At the WC level, SrMg4Sc [F-43m] (+1.6% uniaxial strain along [110]) shows a volume per atom of 26.5 A^3/atom. According to r2SCAN meta-GGA, Mg4SeTe3 [R3m, No. 160] has a volume per atom of 31.8 A^3/atom.